Formula  Case  Method  Remark  Atoms-in-molecules (AIM) charge on Zr with the core vacancy present and its charge counted [e]
bare (-111) surface of monoclinic ZrO2  surface Zr atom (bonded to 6 O, and to O of the adsorbate; 1.4 Å below the adsorbate-free surface's top heavy atom; one of 3 alike) beside intact adsorbed W(CO)6, surface coverage 0.75 nm⁻²  r2SCAN on r2SCAN+rVV10 geometries  less sure, as electrons probably drifted into a level that the hole pulls down  2.67